Formula	Space group	Case	Theory	Remark	Result
α-cristobalite SiO2(101) with 4.9 single silanols per nm²	-	band of the symmetric Hf-C stretch of CH bonded to two C and Hf (mixed with the skeletal bend at Hf bonded to five C and three O; one mode per cell) at the reacting site before the step O-Hf(C5H5)(OH)2* + H2O → O-Hf(OH)3* + CpH (earlier: HfCp(NMe2)3 binds at O-H and loses NMe2 as HNMe2, then H2O replaces the grafted group's NMe2 with OH, releasing HNMe2 (twice)), 1.6 nm² cell	rev-vdW-DF2	-	mean bond distance of the stretching bonds 2.512 Å
an O vacancy with 2 N in place of 2 O beside it near the interface of orthorhombic Hf0.5Zr0.5O2(100) on amorphous Al2O3	-	0.0 Å into the amorphous Al2O3 from interface 1	HSE06 hybrid DFT	one site in one model; involves a charge at which two N have bonded as N2 or its anion	total spin moment in charge state +2 0.00 Bohr magnetons
HfO₂(1̄11) (monoclinic, hydroxylated, 2.3 terminal OH nm⁻² + 2.3 bridging OH nm⁻²)	-	Cl atom (bonded to Al, and to Hf of the surface) of intact adsorbed AlMeCl2, adsorbate coverage of 0.76 per nm²	HSE06 ΔSCF on r2SCAN+rVV10 geometries	not checked against measurements; a bond of the surface opens	core-level Cl 2p3/2 binding-energy shift (relative to Cl bonded to Al in gaseous AlMeCl2) -2.14 eV
ZnO	-	zinc-site technetium, charge +2, spin 1/2, about Cs symmetry, nucleus: O with 3 Zn at 1.95 to 1.97 Å and 1 Tc at 2.15 Å, 2.15 Å from the atom with the most spin	r2SCAN on HSE06 geometries	the ground state is unsure	CQ(¹⁷O) 0.56 MHz; local spin population from Voronoi analysis 0.013 electrons
amorphous oxide of Ga and Zn in the atomic ratio 1:2	-	O atom (bonded to 2 Ga and 1 Zn; 2.78 Å from the defect) at an O vacancy holding two H (charge 0; as two H on metals; the missing O was bonded to 2 Ga and 1 Zn; nearest metals Zn at 1.7 Å, Ga at 2.3 Å, Ga at 2.3 Å, Zn at 3.4 Å and Ga at 3.4 Å)	r2SCAN meta-GGA	not checked against measurements; a learned potential made the glass; with the core hole its sign may differ	ΔEB(O 1s, initial state) with respect to the pristine-film O average -0.04 eV; initial-state contribution to the O 1s binding energy shift, referenced to the same atom with no defect present 0.02 eV
bare, unpassivated (001) surface of the C54 polymorph of TiSi₂	-	C atom (in C9H17N2Zr; bonded to H, 2 C and Zr; one of 5 alike) of reacted ZrCp(NMe2)3 (split into C9H17N2Zr (on Si and Ti) and C2H6N (on Ti)), adsorbate coverage of 0.64 per nm²	r2SCAN ΔSCF on r2SCAN+rVV10 geometries	not checked against measurements; the thin slab distorts; the surface is metastable, as it has a lower form; other products may be lower; a charge-transfer final state, so the main line may lie higher	core-level C 1s binding-energy shift (relative to C bonded to H, 2 C and Zr in gaseous ZrCp(NMe2)3, after adding the adsorbate-free surface's work function) -1.18 eV; final-state (screening) part of the C 1s shift (relative to C bonded to H, 2 C and Zr in gaseous ZrCp(NMe2)3, after adding the adsorbate-free surface's work function) -1.73 eV
2H-MoSe2	P63/mmc	Co on Mo's site	G0W0 from r2SCAN + r2SCAN+rVV10 relaxation energies	less sure for a partly filled d or f shell; not converged with the cell's size; not checked against measurements	(+1/0) donor level above the valence band 0.19 eV
elementary step *N₂H₄ → 2 *NH₂ on Ir(211) in the presence of 9.1 preadsorbed NH species per nm²	-	slab cell with a surface area of 1.09 nm²	harmonic transition-state theory on RPBE//rev-vdW-DF2	the barrier may be too high, as the path starts above the reactants' lowest state; the saddle has no imaginary mode on a rigid slab; the layer rearranges into a higher form than its reference, and a lower one may exist; the barrier may be too low, as DFT didn't follow the whole path; any barrier to entering the layer is left out	log₁₀ of the reaction probability per gas-surface collision at 300 °C, without blocking by the layer -12.5
CH₂CH₂OH* on tmm-precovered Ru(0001) (2.9 tmm/nm²)	-	1.02 nm² cell, tmm: trimethylenemethane	rev-vdW-DF2	-	d(O–H) in the adsorbate 0.98 Å
bare GaP(110) slab	-	recoil ejection of Ga from the surface, 1.25 nm² slab at 0 K, Ga launched along the outward normal from 0.60 Å below the top atom, 3 bonds to substrate P	RPBE on r2SCAN geometries	not checked against measurements	unrelaxed removal energy of neutral Ga (all atoms fixed) 5.53 eV
amorphous oxide of Ga and Zn in the atomic ratio 5:1	-	Ga atom (bonded to 4 O; 3.61 Å from the defect) at interstitial H (charge +1; as a hydroxyl; nearest metals Ga at 2.4 Å, Zn at 2.6 Å, Ga at 2.6 Å, Zn at 3.1 Å and Ga at 3.1 Å)	r2SCAN meta-GGA	not checked against measurements; a learned potential made the glass; includes a lasting rearrangement of the glass; without the cell's charged background, about 0.2 eV higher per unit of positive charge; with the core hole its sign may differ	ΔEB(Ga 1s, initial state) with respect to the pristine-film Ga average 0.00 eV; initial-state contribution to the Ga 1s binding energy shift, referenced to the same atom with no defect present 0.02 eV
RhSi	Pnma	S at a vacancy trap on the Si sublattice, S coordinated by 6 Rh and 2 Si, vacancy formation energy included, S referenced to S₂ gas and removed Si to elemental Si	r2SCAN meta-GGA	not checked against measurements	solution energy E_sol excluding zero-point energy 0.74 eV; ZPE-corrected solution energy 0.77 eV